Calculations on a nanosheet of tetragonal ClLiO2 (No. 138) (1L nanosheet) with r²SCAN+D3(BJ) yield a cleavage energy of 0.33 J/m².